[r2SCAN] RbKNa2Se2 in P4mm: density = 3.028 g/cm³, mean distance to the nearest neighbour = 3.080 Å, lattice constant a = 4.811 Å, lattice constant c = 7.784 Å, mean distance from the Na site to its 4 nearest neighbours = 2.923 Å
[r2SCAN] HfRuN2 in Pmma: density = 11.88 g/cm³, mean distance to the nearest neighbour = 2.199 Å, lattice constant a = 5.511 Å, lattice constant b = 3.023 Å, lattice constant c = 5.159 Å, mean distance from the Ru site to its 6 nearest neighbours = 2.215 Å
[r2SCAN] AuSi in Immm: density = 10.23 g/cm³, mean distance to the nearest neighbour = 2.466 Å, lattice constant a = 2.752 Å, lattice constant b = 4.131 Å, lattice constant c = 12.85 Å, mean distance from the Au site to its 11 nearest neighbours = 3.098 Å
[r²SCAN+D3(BJ)] AgSbAsF12 in P1: density = 4.347 g/cm³, mean distance to the nearest neighbour = 1.839 Å, lattice constant b = 5.327 Å, lattice constant c = 8.499 Å, mean distance from Sb to its 6 nearest neighbours = 1.904 Å, mean distance from As to its 6 nearest neighbours = 1.751 Å